Calculated properties

Within r2SCAN+rVV10//rev-vdW-DF2, the reaction MoO(PhEt)* → MoO* + PhEt* on Mo(321) (PhEt: ethylbenzene) (remark: the same calculation in rev-vdW-DF2 missed its lab check) is found to have a forward activation barrier from the adsorbed reactant of 0.82 eV.
the reaction CH3N(CH2)CH2CH(CH3)O* → CH3CH(O)CH2N(CH2)CH2* + H* on Ni-terminated δ-Ni2Si(100) (axes b < a < c) was studied in optB88-vdW//rev-vdW-DF2 (remark: the same calculation in rev-vdW-DF2 missed its lab check), where its forward activation barrier from the adsorbed reactant equals 0.76 eV.
Within rev-vdW-DF2, SiCl3* → SiCl2* + Cl* on Ni(111) (remark: this method missed its lab check) is found to have a forward activation barrier from the adsorbed reactant of 0.02 eV.
the reaction Al(iPr-amd)(CH3)* → Al(CH3)* + iPr-amd* on Al/Co-terminated CoAl(110) (iPr-amd: N,N'-diisopropylacetamidinate) was studied in rev-vdW-DF2 (remark: this method missed its lab check), where its forward activation barrier from the adsorbed reactant equals 0.45 eV.
H transfer from adsorbed CH3CHCH2 to the Mo/Si-terminated tetragonal MoSi2(110) surface to give CH3CHCH* and H* was studied in rev-vdW-DF2 (remark: this method missed its lab check), where its forward activation barrier from the adsorbed reactant equals 0.58 eV and its apparent activation energy relative to the gas-phase reactant equals -0.65 eV.
the surface reaction cyclo[CH(SiCl3)CHCHCHCH]* → (C5H5)* + SiCl3* over the Si-terminated (111) plane of NiSi2 was studied in optB88-vdW//rev-vdW-DF2 (remark: the same calculation in rev-vdW-DF2 missed its lab check), where its forward activation barrier from the adsorbed reactant equals 1.43 eV and its apparent activation energy relative to the gas-phase reactant equals -0.14 eV.
Within RPBE//rev-vdW-DF2, *CH3CH(CH3)O → *CH3CHCH3 + *O on C54-TiSi2(111) (Si-terminated) is found to have a forward activation barrier from the adsorbed reactant of 1.24 eV.
Within r2SCAN+rVV10//rev-vdW-DF2, Si2H6* dissociation to 2 SiH3* on Rh(111) pre-covered with 9.9 Si atoms/nm² (slab cell with a surface area of 1.01 nm²) (remark: the same calculation in rev-vdW-DF2 missed its lab check on clean surfaces' barriers; the slab's lower magnetic state isn't used) is found to have a forward activation barrier from the adsorbed reactant of 0.40 eV, an Ea of the reverse step, with the products adsorbed apart as the reference of 2.02 eV and an apparent activation energy relative to the gas-phase reactant of 0.00 eV.
the reaction HI* → H* + I* on Al/Ni-terminated NiAl(110) precovered with 10.7 O per nm² (0.94 nm² cell) was studied in r2SCAN+rVV10//rev-vdW-DF2 (remark: the same calculation in rev-vdW-DF2 missed its lab check on clean surfaces' barriers; the surface itself rearranges; an adsorbed state may be short-lived; the saddle is mainly another motion than the bond's breaking), where its forward activation barrier from the adsorbed reactant equals 0.23 eV.
Within rev-vdW-DF2, the decomposition of surface-bound SiI2N(CH3)2 to surface-bound N(CH3)2 and SiI2 on silicon-terminated TaSi2(10-12) (remark: this method missed its lab check) is found to have a forward activation barrier from the adsorbed reactant of 0.58 eV.
Within rev-vdW-DF2, the reaction SiBrCl* → SiBr* + Cl* on Si-terminated NbSi2(10-12) (remark: this method missed its lab check) is found to have a forward activation barrier from the adsorbed reactant of 0.23 eV.
cleavage of a bond to I in SiIN(C(CH3)(NCH3))(CH3)* forming SiN(C(CH3)(NCH3))(CH3)* and I* on CsCl-type RuSi(110) terminated by a mixed Ru/Si layer was studied in RPBE//rev-vdW-DF2 (remark: the surface itself rearranges), where its forward activation barrier from the adsorbed reactant equals 0.40 eV.